Simulation summary

| Compound | Case | Theory | Remark | Result |
|---|---|---|---|---|
| hexagonal BN | Mg–B complex (Mg_{B}–B_{N}), at the measured lattice, charge +3, atom: N with 4 B at 1.55 to 1.57 Å, 1.6 Å from the defect | HSE06 ΔSCF on r2SCAN geometries | such values missed their lab check | change in nitrogen 1s binding energy from its perfect-crystal value 4.40 eV |
| AlH(CH3)2 adsorbed on Al/Cu-terminated θ-CuAl2 (101) slab | - | RPBE//rev-vdW-DF2 | the same calculation in rev-vdW-DF2 missed its lab check | binding energy to the surface (negative if bound) -0.76 eV; formation energy E_f with respect to solid aluminum and gaseous CH4 and H2 1.06 eV |